Computed values

1. monoclinic Th(SO4)F2 (C2/c), shells: F 2p O 2p: PBE-1/2 on F 2p and O 2p excess of the least direct gap over the band gap in PBE-1/2 on F 2p and O 2p 0.06 eV